KYPdO₃ (space group Imm2, #44) was studied in r2SCAN meta-GGA, where its calculated direct gap Eg,dir equals 1.296 eV.

CuSnO₂ (space group P4mm, #99) was studied in DFT-LDA (remark: doubtful: it relaxed to a cell whose proportions differ from the given one's by over 8%; without LO-TO splitting), where its highest phonon wavenumber at q = 0 (without LO–TO splitting) equals 550 cm⁻¹.

CdZn3Se2Te2 (space group P-4m2) was studied in DFT (PBE), where its directionally averaged hole effective mass (harmonic mean) equals 0.167 m_0.

Within DFT (PBEsol), In3GaAl4O12 (space group R3) is found to have an average volume per atom of 10.0 A^3/atom.